{"formula": "bare GaN(10-10)", "case": "ordered monolayer of the thiol C6HF5S (R-SH → RS* + H*, R = pentafluorophenyl, H* on a surface anion), 2.43 molecules per nm², 2 per cell", "xc": "r2SCAN+rVV10 on rev-vdW-DF2 geometries", "remark": "not checked against measurements", "per-molecule reaction energy ΔE_r (from the uncoated surface and gaseous reactant, ΔE_r < 0 favorable) [eV]": -3.44}